crystal; space group; system; functional; ΔE_sub [eV]
cuprite (dicopper oxide); -; Mn_Cu, site fraction 1/32; r2SCAN meta-GGA; -0.48
MgIn3; Pm-3m; Li substituting for Mg, 1 in 8; DFT (PBE); -0.43
Fe₂TaSc; Fm3̄m; Mn_Fe, site fraction 1/16; PET-OMat-S (machine-learned potential); 0.17
carborundum; R3̄m; P_Si, site fraction 1/14; DFT-LDA; 0.69